According to DFT-r2SCAN, a neutral silicon vacancy in a sheet of Ti2SiAsTe2 (cell size N_atoms = 24) has a density of states within about 0.4 eV of the Fermi energy of 0.475 states/eV per atom.
According to HSE12, magnesium at the zinc position (6-fold site) in hexagonal Zn2Sr (P63/mmc, hexagonal) (substituted fraction x = 1/24) has a density of states within about 0.4 eV of the Fermi energy of 0.409 states/eV per atom.
According to OFR2, V5Sb4 (I4/m) has a density of states within about 0.4 eV of the Fermi energy of 0.733 states/eV per atom.
At the DFT-r2SCAN level, orthorhombic Rh5Si3 (Pbam, orthorhombic) shows a density of states within about 0.4 eV of the Fermi energy of 0.452 states/eV per atom.
At the DFT-r2SCAN level, TaNbC2 (P4/mmm) shows a density of states within about 0.4 eV of the Fermi energy of 0.333 states/eV per atom and an energy relative to the composition-weighted average of NbC and TaC in their Fm-3m forms of 2.026 meV per atom.
According to v2-sregTM, Y2Sb (I4/mmm) has a density of states within about 0.4 eV of the Fermi energy of 1.067 states/eV per atom.
According to DFT (LDA), Zr6NiGe2 (P-62m) has a density of states within about 0.4 eV of the Fermi energy of 1.088 states/eV per atom.
At the DFT-r2SCAN level, oxygen at the nitrogen position (site 3 of 5) in monoclinic AlGa5N5As (Cm, monoclinic) (substituted fraction x = 1/15) shows a density of states within about 0.4 eV of the Fermi energy of 0.069 states/eV per atom.
At the DFT-r2SCAN level, orthorhombic In3Au3Sr (Pmmn, orthorhombic) (remark: doubtful) shows a density of states within about 0.4 eV of the Fermi energy of 0.365 states/eV per atom.
According to DFT-HSE06, tetragonal Al3TiN4 (I4/mmm, tetragonal) has a density of states within about 0.4 eV of the Fermi energy of 0.218 states/eV per atom.
According to r²SCAN+rVV10, a neutral Ni vacancy (10-fold site) in Ni8Sn2Sb (Immm) (33-atom cell) has a density of states within about 0.4 eV of the Fermi energy of 0.755 states/eV per atom.
According to DFT-PBEsol, aluminum at the zinc position (site 2 of 5) in orthorhombic Zn7AuY2 (C222, orthorhombic) (substituted fraction x = 1/21) has a density of states within about 0.4 eV of the Fermi energy of 0.513 states/eV per atom.